{"compound": "gaseous CH2CCH2", "system": "partial pressure 10 Pa in 100 Pa of N2", "method": "unimolecular rate theory on ωB97M(2)//PBE0-D3(BJ)", "remark": "the same calculation in ωB97M-V missed its lab check on main-group rates; faster routes may be missing", "upper bound on the total one-step unimolecular decomposition rate constant, as log10(k/s⁻¹), at 100 °C": -36.3, "upper bound on the total one-step unimolecular decomposition rate constant, as log10(k/s⁻¹), at 200 °C": -25.2, "upper bound on the total one-step unimolecular decomposition rate constant, as log10(k/s⁻¹), at 300 °C": -18.1, "upper bound on the total one-step unimolecular decomposition rate constant, as log10(k/s⁻¹), at 400 °C": -13.1}